Computed values

Calculations on Hf$_3$PtS$_4$Se$_4$ (Cm) with HSE06+D3(BJ) yield a calculated largest E$_g$ near the Fermi energy of 1.275 eV and a calculated HOMO-LUMO gap of 1.275 eV.